Crystal, Case, Theory, Remark, Result
the reaction cyclo[C(CH(CH3)2)CHCHC(CH2)CHCH]* + O* → cyclo[C(C(CH3)2)CHCHC(CH2)CHCH]* + OH* on Ru(0001), -, optB88-vdW//rev-vdW-DF2, not checked against measurements, "reaction energy relative to isolated adsorbed species, without coadsorbate interactions 0.60 eV"
clean molybdenum (110) surface, "reaction Hf(NMe2)4 → C8H23HfN4* + H* (by C-H scission; Hf(NMe2)4 = tetrakis(dimethylamido)hafnium) at a full inhibitor layer of acetylacetone (enol) (bound by Hacac → C5H7O2* + ½ H2; 3.3 per nm²), in-plane cell area 1.54 nm²", r2SCAN+rVV10, "not checked against measurements; a product has no bond to the surface, and might desorb", energy change of reaction from isolated reactants to adsorbed products 0.35 eV
amorphous SiO2 with 4.1 OH per nm², "reaction O-H* + Ru(EtCp)2 → O-Ru(EtCp)* + EtCpH (Ru(EtCp)2 = bis(ethylcyclopentadienyl)ruthenium) at a full inhibitor layer of butyltrihydroxysilane (bound by Si(nBu)(OH)3 + H* → SiC4H11O2* + H2O; 2.8 per nm²), less one molecule per cell,, 1.45 nm² cell", rev-vdW-DF2//r2SCAN+rVV10, not checked against measurements; one patch of a glass that a learned potential made; the slab has a lower form, energy change of reaction from isolated reactants to adsorbed products 0.33 eV
surface reaction CHCH2CCCHCHC(ads) + O(ads) → CHCHCCCHCHC(ads) + OH(ads) on Ir(211), -, r2SCAN+rVV10//rev-vdW-DF2, not checked against measurements, "reaction energy relative to isolated adsorbed species, without coadsorbate interactions -0.11 eV"